DFT results

[rev-vdW-DF2] Ti5Si3(0001) slab with one Pt atom substituted at the Ti site 5.1 Å below its Si/Ti-terminated surface: Pt height above the topmost atoms of the clean surface = -5.08 angstrom, Pt offset from the lattice site = 0.08 angstrom, Pt–Si nearest-neighbour distance = 2.57 angstrom, Pt–Ti nearest-neighbour distance = 3.08 angstrom, net Bader charge of Pt = -1.30 e, largest atomic displacement in the host lattice = 0.09 angstrom